Calculated properties

- CCC on O-precovered Ru(10-15) (14.8 O/nm²), slab cell with a surface area of 1.35 nm²: rev-vdW-DF2 (remark: the layer rearranges into a higher form than its reference, and a lower one may exist; the search may have missed a lower arrangement of the layer) net QTAIM charge on the adsorbate -0.82 e, work function change upon adsorption, ΔΦ 0.25 eV, top harmonic vibrational frequency of the adsorbed species 1798 cm-1